When Ca3Ga2O12Te2 (#142) (ion: Cu, by: interstitial, directions: 3) is calculated with r²SCAN (on a learned potential's structures, which DFT didn't relax again where its forces were small, with any size correction from that potential's own relaxations), the activation barrier for interstitial copper migration in three dimensions is 4.48 eV.